DFT results

Formula & Space group & System & Theory & Result \\
\hline
BaTeS$_{3}$ & No. 62 & Cs$_{Ba}$ center, 1 in 8 & r2SCAN meta-GGA & a-axis lattice constant 7.615 Å; unit-cell edge length b 6.987 Å; lattice constant c 11.10 Å; average bond length at the dopant site (9 nearest neighbors) 3.608 Å; atomic volume change ΔΩ/Ω$_{0}$ 1.480 % \\
Nb$_{4}$Ta$_{3}$C$_{3}$N$_{4}$ & No. 156 & S$_{N}$ center (site 3 of 4), 25% S & r2SCAN meta-GGA & a-axis lattice constant 3.029 Å; lattice constant c 20.70 Å; average bond length at the dopant site (6 nearest neighbors) 2.494 Å; atomic volume change ΔΩ/Ω$_{0}$ 5.776 % \\